* Ge1 Hf1 O3 (space group P21/m, no. 11): DFT-PBEsol (remark: without LO-TO splitting) ω_max(Γ) 670 1/cm
* F (space group Cmce), at 2 GPa: DD-r2SCANH calculated minimum vertical band gap 12.13 eV
* Al1 Ga1 In2 S1 Se3 (space group Cm, no. 8): PET-OMat-S+D3(BJ) (machine-learned potential) polycrystalline shear modulus in the Voigt-Reuss-Hill approximation 17.02 GPa, VRH-averaged elastic modulus E 42.86 GPa, maximum zone-centre phonon frequency ω_max of the modelled cell 369.1 1/cm, energy of mixing ΔE_mix (reference states: In2Ga2SSe3 and In2Al2SSe3, both in space group Cm) -6.104 meV/atom, Poisson's ratio νH in the Hill approximation 0.259
* Ag1 Lu3 O6 (space group P2/m, no. 10): DFT-PBEsol formation energy from the elements -2.68 eV/atom
* In4PAs2Sb (space group I-4): DFT-PBEsol cell volume per atom 28.9 Å³ per atom
* Al1 Au1 Mg1 (space group Cmcm, no. 63): DFT-PBEsol formation energy from the elements -0.44 eV/atom
* rock-salt GaN, +4.5% (110) biaxial strain, out-of-plane dimension fixed: DFT (LDA) energy difference ΔE with respect to the unstrained lattice 63.36 meV/atom, mean biaxial stress (tension positive) 21.62 GPa
* Cs2BaCl4 (space group I4/mmm): DFT-HSE06 (remark: without LO-TO splitting) ω_max(Γ) 217 1/cm